Computed values

r2SCAN+rVV10 gives BaSrAuAs in F-43m a heat of formation of -1.10 eV/atom.
r2SCAN+U predicts that Cu4GeO4 in I41/a has a heat of formation of -0.92 eV/atom.
r²SCAN gives Ca2TiNbO6 in P21/c a heat of formation of -3.27 eV/atom.
r²SCAN gives Na3Cu9Hf4Ti2O18 in C2 a heat of formation of -2.23 eV/atom.
r²SCAN predicts that Cu2CdSiP4 in Pc has a heat of formation of -0.07 eV/atom.
r²SCAN predicts that Zr5ReOs4 in R-3m has a heat of formation of -0.57 eV/atom.
r²SCAN gives Hf2Zr2Os2PdPtSb4 in Pmm2 a heat of formation of -0.83 eV/atom.
r²SCAN gives MgNbO3 in R-3 a heat of formation of -2.81 eV/atom.